Simulation summary

Q: What does DD-r²SCANH give for RbRhSe2 in R-3m (on the lattice of CsRhSe2)?
A: The calculated band gap is 1.52 eV.

Q: What does r²SCAN give for CsRbNa2Cd2O4 in Cm (remark: doubtful)?
A: The harmonic mean of the directional hole effective masses is 2.817 m0.

Q: What does PBEsol give for rhombohedral Al<sub>2</sub>MgSiO<sub>6</sub> in R-3?
A: The Debye temperature Θ<sub>D</sub> from the average sound velocity is 952.5 K.

Q: What does HSE06+D3(BJ) give for trigonal ReTaS<sub>3</sub>Se in P3m1?
A: The lowest optical phonon frequency at Γ (imaginary shown as negative) is 30.47 cm-1.

Q: What does PBEsol give for LuAu4Sn in P6/mmm?
A: The elastic stiffness constant C<sub>33</sub> is 125.8 GPa, the elastic stiffness constant C<sub>44</sub> is 13.62 GPa, the polycrystalline Poisson's ratio ν (Hill average) is 0.437, the v<sub>L</sub> (polycrystal) is 2.934 km/s, the polycrystalline transverse sound velocity is 0.980 km/s and the Debye temperature Θ<sub>D</sub> from the average sound velocity is 123.2 K.

Q: What does PET-MAD-S 1.6 (machine-learned potential) give for Li2CaSiSe4 in I-4 (remark: without LO-TO splitting)?
A: The highest-frequency Γ mode without LO–TO splitting is 410 cm-1.

Task: estimate the LDA result for trigonal Au<sub>7</sub>PdCu in P312.
Answer: heat of formation -0.02 eV atom⁻¹

Task: estimate the PET-OMat-S+D3(BJ) (machine-learned potential) result for monoclinic PtZrHfSe<sub>3</sub>STe<sub>2</sub> in Cm (remark: doubtful: the cell and its end members may not have kept one structure).
Answer: energy of mixing ΔE<sub>mix</sub> (reference states: Hf<sub>2</sub>PtSe<sub>3</sub>STe<sub>2</sub> and Zr<sub>2</sub>PtSe<sub>3</sub>STe<sub>2</sub>, both in space group Cm) -2.593 meV atom⁻¹

Q: What does PBEsol give for tetragonal KTaF<sub>6</sub> (potassium hexafluorotantalate(V)) in P4<sub>2</sub>/mcm (keeping the AgTaF<sub>6</sub> lattice) (remark: without LO-TO splitting)?
A: The highest-frequency Γ mode without LO–TO splitting is 714 cm-1.

Q: What does PBEsol give for SrFI in P4/nmm (on the lattice of BaFI)?
A: The static dielectric constant κ is 14.4.

Task: estimate the PBEsol result for tetragonal Ru<sub>3</sub>CrTa<sub>4</sub>N<sub>4</sub> in I4mm.
Answer: incompressibility 323 GPa

Q: What does r²SCAN give for tetragonal BiCa<sub>2</sub>LiO in P4/mmm?
A: The calculated lowest direct bandgap is 0.656 eV.